First-principles data

crystal & space group & case & theory & remark & result \\
\hline
wurtzite AlN & P6$_{3}$mc & Al-site Ge neighboring Al-site Mg, charge +1, spin 1/2, about Cs symmetry, nucleus: Al with 4 N at 1.89 Å, 2.86 Å from the atom with the most spin & DD-PBE0 on HSE06 geometries & - & ²⁷Al quadrupolar coupling constant 1.05 MHz; integrated spin magnetization in the atom's Voronoi volume -0.005 electrons \\
α-Al$_{2}$O$_{3}$ & R$\bar{3}$c & Al-site C neighboring O-site F, charge +3, spin 1/2, about C1 symmetry, nucleus: Al with 6 O at 1.83 to 2.00 Å, 1.88 Å from the atom with the most spin & PBEsol on HSE06 geometries & the sign means little, as η is near 1 & ²⁷Al quadrupolar coupling constant 2.70 MHz \\